Computed values

ZrIBr2 in Cmcm, no. 63, S(Br), site fraction 1/16; r2SCAN+D3(BJ)+SOC (remark: doubtful: it includes the strain energy of another functional's geometry); substitution energy -0.16 eV
PdNbSi in Pnma, no. 62, Pt(Pd), site fraction 1/8; r²SCAN; substitution energy -0.47 eV
B20 RuGe, Sn(Ru), site fraction 1/16; SCAN+rVV10 (remark: doubtful: it includes the strain energy of another functional's geometry); substitution energy 2.78 eV
MoNb2Si2 in P4/mbm, no. 127, Cr(Mo), site fraction 1/6; AM05 (remark: doubtful: it includes the strain energy of another functional's geometry); substitution energy 0.55 eV
Ca3PtZn3 in P-1, Fe substituting for Pt, 1 in 4; HSE (remark: doubtful: it includes the strain energy of another functional's geometry); substitution energy 3.01 eV
Rb2TaSCl5 in I4mm, As substituting for S, 1 in 4; r2SCAN+D3(BJ)-ATM; substitution energy 3.42 eV
InSc2Y3N6 in Cm, no. 8, Pb(Y) (site 2 of 3), site fraction 1/6; r2SCAN+SOC; substitution energy 6.48 eV
NbPO5 in P4/nmm, no. 129, Sn(Nb), site fraction 1/4; r²SCAN; substitution energy 6.78 eV